Simulation summary

1. Ru substituting for Ti at the coincidence interface of C54 TiSi2(001) with two sheets of graphene, substituting on the most open Ti site, one solute atom per 0.59 nm², matched at 1:4 surface cells, rotated by 0.1°, graphene strained by -2.8% and -3.4%, with a the shortest axis and c the longest: r2SCAN+rVV10 (remark: not checked against measurements; an idealized interface, with no sites tried inside the graphene) segregation energy relative to a substitutional site in bulk TiSi2 (negative = favorable segregation) -0.29 eV
2. Mn on the Ti site at the (101) twin boundary in C54 TiSi2, one solute atom per 0.80 nm², with a the shortest axis and c the longest: DFT-PBEsol (remark: not checked against measurements) solute binding energy at the most stable site relative to a substitutional site in bulk TiSi2, negative if bound -0.13 eV
3. Cl substituting for Ti at the coincidence interface of C54 TiSi2(001) with N-terminated wurtzite AlN(000-1), substituting for Ti 2.4 Å from the interface plane, one solute atom per 0.79 nm², matched at 4:9 surface cells, rotated by 0.1°, AlN strained by 2.5% and 1.9%, with a the shortest axis and c the longest: DFT-r2SCAN (remark: not checked against measurements; an idealized interface, with no sites tried inside the AlN; the solute relaxes over 1 Å off that site) segregation energy relative to a substitutional site in bulk TiSi2 (negative = favorable segregation) -2.83 eV